Calculated properties

thermal ALD of NiSi on Ni/Si-terminated NiSi(010) (axes b < a < c) from Ni(acac)2, then SiCl4, then H2, doses: 10 Pa for 2 s then 100 Pa for 10 s then 100 Pa for 10 s, with 5 s purges, acac: acetylacetonate by a mean-field microkinetic model on rev-vdW-DF2 (worse than guessing on published processes) (remark: this model missed its lab check; the precursor already loosens a ligand as it lands; the model has no sink for the precursor's carbon, so any that stays limits growth; saturation is unsure, as dense layers rebuild the surface; no growth of NiSi, with solid SiO2 favoured; that may be false, as this functional puts deposition too far uphill) => net areal density of Ni atoms added per cycle at 100 °C 0.00 atoms/nm², net areal density of Si atoms added per cycle at 100 °C 0.00 atoms/nm², net areal density of Ni atoms added per cycle at 200 °C 0.00 atoms/nm², net areal density of Si atoms added per cycle at 200 °C 0.00 atoms/nm²
three-step thermal ALD of Ni on the Ni(111) surface with sequential NiCl2, NH3 and H2 exposures, doses: 10 Pa for 2 s then 100 Pa for 10 s then 100 Pa for 10 s, with 5 s purges by a mean-field microkinetic model on optB88-vdW//rev-vdW-DF2 (worse than guessing on published processes) (remark: this model missed its lab check; depends on steps whose barriers are unknown; growth may be false or begin too cold, as the functionals may put it too far downhill; no growth of Ni) => net areal density of Ni atoms added per cycle at 100 °C 0.024 atoms/nm²